- cubic ordered ZnSe₀.₂₅S₀.₇₅ (P4̄3m, cubic), lead-for-zinc substitution, alloy with an ordered atomic arrangement: r2SCAN meta-GGA Q_Bader(Pb), q = +2 1.22 e, Q_Bader(Pb), q = +1 1.07 e, Q_Bader(Pb), q = 0 0.98 e